Crystal & Symmetry & Method & Result & expt. \\
\hline
CaLa2ThAs4 & P4/mmm, No. 123 & DFT-r2SCAN & density 6.19 g/cm3; energy relative to competing phases 46 meV per atom; cohesion energy 5.10 eV atom⁻¹; density of states at the Fermi level 0.08 per eV per atom & - \\
zinc chloride (ZnCl2) & I4/mcm, No. 140 & rev-vdW-DF2 & density 2.74 g/cm3; energy relative to competing phases 50 meV per atom & ZnCl2 (phase not stated): density = 2.98 g/cm³ \\